Simulation summary

Calculations on cubic TiMoCr$_2$ (#225) with PET-OMat-S (machine-learned potential) yield a cell volume per atom of 13.7 Å^3/atom.
Calculations on monoclinic SnGe (#13) with WC yield an average DOS within approximately ±0.2 eV of the Fermi level of 0.435 states/eV per atom and a mean Fermi velocity ⟨v$_F$⟩ of 10.71 10⁵ m/s.
Calculations on cubic MoV$_2$ (#227) with GGA-PBE yield a density of 7.634 g cm⁻³, an avg. NN distance r$_{NN}$ of 2.620 angstrom, an a of 7.009 angstrom and a ⟨d⟩ from the Mo site to its 16 NNs of 2.938 angstrom.
With GGA-PBE, we obtain for orthorhombic Nb$_2$CN (#74) an a of 4.429 angstrom, a lattice parameter b of 4.449 angstrom, a cell parameter along the c axis of 17.95 angstrom, a density of 7.957 g cm⁻³, an avg. NN distance r$_{NN}$ of 2.195 angstrom and a shortest bond length from C to its first coordination sphere of 2.172 angstrom.
With DFT-LDA, we obtain for orthorhombic Pb$_2$BiTaO$_6$ (#38) (+3.38% shear strain between [001] and [100]) a directionally averaged hole effective mass (harmonic mean) of 0.602 m0, an elastic strain energy of -0.496 meV/atom and a shear stress τ of -0.191 GPa.
With GGA-PBE, we obtain for monoclinic Au$_7$Cu$_3$ (#5) (+3% biaxial strain in the (100) plane) (remark: doubtful) a longest center-to-vertex distance in the Cu coordination polyhedron of 3.071 angstrom.
Calculations on cubic Ni$_7$Ru (#225) with MACE-MPA-0 (machine-learned potential) (remark: without LO-TO splitting) yield an ω$_{max}$(Γ) of 256 1/cm.
With PET-OMat-S (machine-learned potential), we obtain for hexagonal TiMoGe (#189) a lowest optical phonon frequency at Γ (imaginary shown as negative) of 110.4 1/cm.
With GGA-PBE, we obtain for InTe (Fm-3m) (-3% uniaxial strain along [001]) (remark: doubtful) an elastic strain energy of 7.425 meV/atom.
Experiment gives K (Im-3m) a longitudinal speed of sound of 2.275 km/s (298 K, quasi-isotropic), a transverse speed of sound of 1230 m/s (at 12 MHz) and a Debye temperature of 91 K (bcc). With SevenNet-0 (machine-learned potential), we obtain for cubic elemental potassium (#229) a polycrystalline longitudinal elastic wave velocity v$_l$ of 2.515 km s⁻¹, a polycrystalline shear wave velocity of 1.712 km s⁻¹ and a θ$_D$ from the mean sound velocity of 131.3 K.
Calculations on orthorhombic Sc$_2$Ta$_2$GaAs (#22) (+0.8% biaxial strain in the (010) plane) with GGA-PBE yield a calculated bandgap energy of 0.00 eV.
Calculations on CsSrCl3 (Cm) (+1.5% uniaxial strain along [100], other dimensions held) with GGA-PBEsol (remark: doubtful) yield a directionally averaged hole effective mass (harmonic mean) of 2.556 m0.